Within LAK on r2SCAN geometries, a Zn atom (bonded to 4 O at 1.94 to 2.10 Å) in amorphous indium gallium zinc oxide with an atomic ratio of In:Ga:Zn = 1:3:6 (pristine, quenched model 7) (remark: such values missed their lab check; a learned potential made the glass) is found to have a quadrupole coupling C_Q of ⁶⁷Zn of 25.0 MHz. Within r²SCAN, a Zn atom (bonded to 5 O; 3.63 Å from the defect) at an O vacancy holding one H (charge -1; as H on metal; the missing O was bonded to 1 In, 1 Ga and 2 Zn; nearest metals Ga at 1.5 Å, Zn at 1.9 Å, In at 2.0 Å, Zn at 2.7 Å and Zn at 2.8 Å) in amorphous indium gallium zinc oxide with an atomic ratio of In:Ga:Zn = 5:1:6 (remark: such values missed their lab check; a learned potential made the glass; it may ionize in a larger cell; metals trap two of the electrons, and in HSE06 such forms are almost never as stable as charge +1; the sign means little, as η is near 1) is found to have a quadrupole coupling C_Q of ⁶⁷Zn of 8.2 MHz and a field-gradient asymmetry η of 0.97. A Zn atom (bonded to 4 O; 2.59 Å from the defect) at interstitial H (charge -1; as a hydroxyl; nearest metals Zn at 2.5 Å, Zn at 2.6 Å, Zn at 2.6 Å, In at 2.7 Å and In at 2.8 Å) in amorphous In-Zn oxide (In:Zn = 2:1) was studied in HSE06 on r2SCAN geometries (remark: such values missed their lab check; a learned potential made the glass; it may ionize in a larger cell; metals trap two of the electrons, and in HSE06 such forms are almost never as stable as charge +1), where its quadrupole coupling C_Q of ⁶⁷Zn equals 34.8 MHz. Within HSE06 on r2SCAN geometries, a Zn atom (bonded to 4 O and 1 H; to 4 O without the defect; 2.11 Å from the defect) at interstitial H (charge -1; as H on metal; nearest metals Ga at 1.5 Å, Zn at 2.1 Å, Ga at 2.7 Å, Zn at 2.9 Å and Ga at 3.1 Å) in amorphous ternary oxide containing gallium and zinc in a mole ratio of 1 to 1 (remark: such values missed their lab check; a learned potential made the glass; usually not the lowest form at this charge) is found to have a quadrupole coupling C_Q of ⁶⁷Zn of -23.6 MHz. Within HSE06 on r2SCAN geometries, a Zn atom (bonded to 4 O; 3.07 Å from the defect) at an O vacancy holding one H (charge -1; as H on metal; the missing O was bonded to 4 Zn; nearest metals Zn at 1.6 Å, Zn at 1.8 Å, Zn at 2.1 Å, Zn at 2.3 Å and Zn at 3.1 Å) in amorphous Ga-Zn oxide (Ga:Zn = 1:5) (remark: such values missed their lab check; a learned potential made the glass; it may ionize in a larger cell; metals trap two of the electrons, and in HSE06 such forms are almost never as stable as charge +1) is found to have a quadrupole coupling C_Q of ⁶⁷Zn of 29.6 MHz. A Zn atom (bonded to 4 O; 2.91 Å from the defect) at interstitial H (charge -1; as H on metal; nearest metals In at 1.8 Å, Zn at 2.7 Å, In at 2.8 Å, Zn at 2.9 Å and Zn at 2.9 Å) in amorphous ternary oxide containing indium and zinc in a mole ratio of 1 to 5 was studied in LAK on r2SCAN geometries (remark: such values missed their lab check; a learned potential made the glass; usually not the lowest form at this charge; includes a lasting rearrangement of the glass), where its quadrupole coupling C_Q of ⁶⁷Zn equals 7.4 MHz. Within LAK on r2SCAN geometries, a Zn atom (bonded to 5 O at 1.95 to 2.32 Å) in amorphous indium gallium zinc oxide with an atomic ratio of In:Ga:Zn = 1:1:4 (pristine, quenched model 5) (remark: such values missed their lab check; a learned potential made the glass) is found to have a quadrupole coupling C_Q of ⁶⁷Zn of -21.3 MHz. Within LAK on r2SCAN geometries, a Zn atom (bonded to 4 O; 3.87 Å from the defect) at an O vacancy (charge 0; the missing O was bonded to 2 In and 1 Zn; nearest metals In at 2.0 Å, In at 2.1 Å, Zn at 2.6 Å, Zn at 2.8 Å and Zn at 3.4 Å) in amorphous In-Zn oxide (In:Zn = 1:3) (remark: such values missed their lab check; a learned potential made the glass; it may ionize in a larger cell) is found to have a quadrupole coupling C_Q of ⁶⁷Zn of -37.4 MHz.